formula  symmetry  system  theory  remark  result
Ag substituting for one Co atom 4.0 Å beneath the (0001) surface of ferromagnetic Co  -  -  rev-vdW-DF2  this method missed its lab check on pure metals  substitution energy of Ag for Co relative to solid Ag and ferromagnetic bulk Co 1.58 eV
amorphous phase of Hf$_2$Si$_2$O$_5$N$_2$  -  reaction Si-N + HF → Si-F + H-N of one molecule with one Si-N bond, one representative 1.7 Å bond, attacked Si coordinated by 2 O and 2 N, leaving N by 3 Si at 122° and 123° to that bond  r²SCAN+rVV10  barely checked against measurements; a learned potential made the glass; probably about 0.2 eV too low, to judge by coupled cluster on molecules; the search is unsure in glasses with a metal; the attacked bond doesn't fully break; a higher saddle may lie on the way  transition-state energy relative to the gas-phase molecule and pristine glass 0.89 eV
beta-silicon nitride  -  $\mathrm{Bi_{Si}}$ defect, total magnetic moment 1 μB for q = 0 and 0 μB for q = -1, metastable configuration at q = -1  HSE06  one charge is never the lowest (negative U)  offset ΔQ of the potential energy curve minima for charge states 0 and -1 5.01 amu^½ Å; largest atom displacement on changing charge state, 0/-1 0.31 Å
MoSi$_2$ (molybdenum disilicide)  I4/mmm  Pt diffusion by exchange with a vacancy, at a Si lattice site with a paired Si vacancy, rich limits bounded by the pure elements or by spontaneously forming vacancies, no competing compounds included  r2SCAN  this method missed its lab check; may not be converged with the cell's size; an upper bound; diffusion in real samples may be far faster  diffusion activation energy at the equilibrium vacancy concentration under Mo-rich conditions 2.34 eV; diffusion activation energy at the equilibrium vacancy concentration under Si-rich conditions 3.05 eV
H:Si(001)-2×1  -  band of the Si-H stretch of SiH bonded to B and two Si (one mode per cell) at the reacting site after the step BH3(g) + H* → BH2* + H2(g) (at a surface Si atom), cell area 2.4 nm²  r²SCAN+rVV10  the product may have lower forms  harmonic wavenumber 2113 cm⁻¹; anharmonic frequency (Morse estimate) 2031 cm⁻¹; harmonic wavenumber after deuteration (H → D) 1519 cm⁻¹
reaction Ru(Me-amd)2(CO)2(g) + 1/3 Si3H8(g) → RuSi(s) + 2 CH3NCCH2(g) + 2 HCN(g) + 2 CO(g) + 13/3 H2(g)  -  Me-amd: N,N'-dimethylacetamidinate  CCSD(T) with measured sublimation enthalpies and rev-vdW-DF2's formation energy of the solid  -  Δ$_r$H(298 K) 5.51 eV
isolated neutral Al–Cd diatomic system  -  μ < 0 if Cd is δ−, lowest-energy electronic solution found  scalar-relativistic r²SCAN  -  dipole moment μ at an interatomic distance of 0.2 Å -0.63 D; dipole moment μ at an interatomic distance of 0.25 Å -1.60 D; dipole moment μ at an interatomic distance of 0.3 Å -0.26 D; dipole moment μ at an interatomic distance of 0.35 Å -0.16 D; dipole moment μ at an interatomic distance of 0.4 Å 0.09 D; dipole moment μ at an interatomic distance of 0.45 Å 0.42 D
cleavage of the Si–O bond by HF in water for the Si(OSiH$_3$)F$_2$-OSiH$_3$ cluster model of SiO$_2$  -  explicit solvation by 2 further H2O, 1 mol dm⁻³ etchant, by an associative mechanism  ωB97M-V/C-PCM//B3LYP-D4  this method missed its lab check; the change with temperature is unreliable; rough, as its top isn't a saddle  log10(k$_{Eyring}$/s⁻¹) per bond at 80 °C with 1 mol/L etchant 2.2
reaction SbOCl⁺(g) → SbO(g) + Cl⁺(g)  -  -  ωB97M-V//ωB97X-D3(BJ)  not checked against measurements  energy change on dissociation at 0 K 6.50 eV
vacancy-containing SrTiO$_3$ perovskite (1 Ti-site and 2 O-site vacancies in 4 formula units)  -  stress-free P1 cell, most stable ordering found, pseudocubic frame with a ≤ b ≤ c  PBEsol  not checked against measurements  a-axis lattice constant 3.831 Å; b lattice parameter 3.861 Å; lattice constant c 4.030 Å; cell volume divided by the number of formula units 59.49 Å^3; ⟨B–X–B⟩ angle (B = octahedral cation, X = bridging anion) 165.4 °; max. cell-angle deviation from 90° 3.7 °
monoclinic hafnium oxide  -  $\mathrm{H_{i}}$-$\mathrm{H_{i}}$ complex, charge +1, spin 1/2, about C1 symmetry, nucleus: O with 4 Hf at 2.12 to 2.28 Å, 2.13 Å from the atom with the most spin  HSE06  this charge is never the stable one  ¹⁷O principal hyperfine coupling constant (smallest in magnitude) 4.19 MHz; oxygen-17 hyperfine interaction tensor eigenvalue with the middle absolute value 5.94 MHz; ¹⁷O HFC principal value A$_{ii}$ (greatest in magnitude) -15.7 MHz; core contribution to the ¹⁷O Fermi contact term 3.79 MHz
reaction SiH$_3$Cl(g) + e⁻ → SiH$_2$Cl⁺(g) + H(g) + 2e⁻  -  -  r²SCAN-D4//ωB97X-D3(BJ)  not checked against measurements  thermodynamic threshold energy at 0 K 11.73 eV
gas-phase reaction TiF4 + H2O → TiF3(OH) + HF  -  -  PBE0-D3(BJ)  not checked against measurements  enthalpy of reaction at 298 K 38.2 kJ mol⁻¹; reaction entropy change at 298 K, 1 bar 24 J/(mol K)
ordered Hf$_{0.5}$Zr$_{0.5}$O$_2$  Pc  $\mathrm{F_{O}}$ defect, polar orthorhombic phase, Hf and Zr in alternate (001) planes, charge 0, spin 1/2, on the O site with 1 Hf and 2 Zr at a mean 2.11 Å, about C1 symmetry, nucleus: Hf with 7 O at 2.04 to 2.27 Å, 3.49 Å from the atom with the most spin  PBEsol on HSE06 geometries  hardly checked against measurements for such a metal; the isotropic part lacks core polarization  Hf-177 isotropic HFCC 3.70 MHz; b(¹⁷⁷Hf) in A∥ = a + 2b -0.43 MHz
gaseous ZnMe(vinyl)  -  name: methyl(vinyl)zinc  r²SCAN-D4//ωB97X-D3(BJ)  not checked against measurements  vertical ionisation energy (VIE) 9.14 eV; first adiabatic ionization energy 8.69 eV
reaction Ti(CH3CH(CH3)O)4(NH2)* → Ti(CH3CH(CH3)O)3(NH2)* + CH3CH(CH3)O* on N/Ti-terminated TiN(100)  -  -  harmonic transition-state theory on RPBE//rev-vdW-DF2  -  base-10 logarithm of the forward reaction rate constant in s⁻¹ at 200 °C 2.7; base-10 logarithm of the forward reaction rate constant in s⁻¹ at 300 °C 4.6; base-10 logarithm of the forward reaction rate constant in s⁻¹ at 400 °C 5.9; log10 of the reverse rate constant in s⁻¹ at 300 °C, per site at unit coverages 1.7
gas-phase dissociation TiMe → Ti + CH3  -  -  CCSD(T)//ωB97X-D3(BJ)  not checked against measurements; a ground state's spin is unsure  bond dissociation energy (BDE) at 0 K 1.99 eV
gaseous Ni(OAc)⁺  -  cation of: (acetato)nickel  ωB97M-V//ωB97X-D3(BJ)  -  spin multiplicity of the ground state 3
gas-phase dissociation Hf(NHMe)(OMe)3⁻ → Hf(NHMe)(OMe)2⁻ + OCH3  -  -  ωB97M-V//ωB97X-D3(BJ)  not checked against measurements; the ion is at best metastable  energy change on dissociation at 0 K 4.20 eV
gaseous Mn(CO)5  -  name: pentacarbonylmanganese  r²SCAN-D4//ωB97X-D3(BJ)  not checked against measurements  vertical ionisation energy (VIE) 8.04 eV
activated complex in the gas-phase addition reaction between WOCl$_4$ and BH$_3$ that gives WH(BH$_2$O)Cl$_4$  -  singlet PES, step 2/2  ωB97X-D3(BJ)  -  interatomic distance R(B-H) for the bond cleaved during the reaction 2.35 Å; MBO(B–H) for the bond broken during the reaction 0.04; tungsten–hydrogen distance for the bond that the reaction forms 1.71 Å; Mayer bond order of the new W–H bond made by the reaction 0.86; boron–oxygen distance for the bond that the reaction forms 1.39 Å; Mayer bond order of the new B–O bond made by the reaction 1.00
surface reaction CH$_2$CH* + O* ⟶ C$_2$H$_2$* + OH* on the Mo(321) slab  -  -  RPBE//rev-vdW-DF2  not checked against measurements  energy change of the surface reaction, each species adsorbed on its own -0.46 eV
the gas-phase dissociative electron attachment e⁻ + In(OH) → In⁻ + OH  -  -  CCSD(T)//ωB97X-D3(BJ)  not checked against measurements; an atom's spin-orbit lowering may be too small  thermodynamic threshold energy at 0 K 3.74 eV
amorphous In-Ga-Zn oxide (In:Ga:Zn = 2:1:1)  -  O atom (bonded to 2 In and 1 Zn; 3.33 Å from the defect) at an O vacancy holding one H (charge +1; as H on metal; the missing O was bonded to 1 In, 1 Ga and 2 Zn; nearest metals In at 1.9 Å, Zn at 2.0 Å, Zn at 2.1 Å, Ga at 2.2 Å and Ga at 3.6 Å)  r2SCAN  not checked against measurements; a learned potential made the glass; without the cell's charged background, about 0.2 eV higher per unit of positive charge; with the core hole its sign may differ  initial-state O 1s core-level shift (CLS) from the mean O binding energy in the defect-free film -0.48 eV; initial-state chemical shift of the O 1s XPS binding energy from the same atom's defect-free value -0.01 eV